DFT results

## SiO₂(0001) (α-quartz, 9.7 geminal silanols/nm²), surface O atom (bonded to H and Si, and to Hf of the adsorbate; donating an H bond to O; 0.2 Å above the adsorbate-free surface's top heavy atom) beside intact adsorbed HfI4, coverage 0.70 per nm²
r2SCAN on r2SCAN+rVV10 geometries results
Bader charge of O (ground state): -1.51 e
Bader charge of O (with the core hole, counting its charge): -0.94 e